Computed values

formula & space group & theory & bulk modulus [GPa] \\
\hline
TaRu$_{2}$B & No. 225 & r2SCAN & 292 \\
MgZrN$_{2}$ & No. 156 & r2SCAN & 176 \\